{"compound": "monoclinic HfO2", "space_group": "P21/c", "system": "Mg on Hf's site next to N on O's site, charge 0, spin 1/2, on the O site with 3 Hf at a mean 2.08 Å, about C1 symmetry, nucleus: Hf with 6 O at 2.04 to 2.27 Å and 1 N at 2.24 Å, 2.24 Å from the atom with the most spin", "method": "r2SCAN on HSE06 geometries", "remark": "the isotropic part lacks core polarization", "isotropic component of the ¹⁷⁷Hf hyperfine tensor [MHz]": -25.0, "¹⁷⁷Hf dipolar HFC A_dip (A∥ = A_iso + 2A_dip) [MHz]": -0.89}
{"compound": "diamond (C)", "system": "substitutional Hf impurity, charge +1, spin 1/2, about Cs symmetry, nucleus: Hf with 12 C at 1.89 to 2.66 Å, part of the defect, 1.89 Å from the atom with the most spin", "method": "PBEsol on HSE06 geometries", "remark": "hardly checked against measurements for such a metal; the orbital term is left out, and may be large; the isotropic part lacks core polarization", "isotropic component of the ¹⁷⁷Hf hyperfine tensor [MHz]": -24.9, "¹⁷⁷Hf dipolar HFC A_dip (A∥ = A_iso + 2A_dip) [MHz]": 22.1}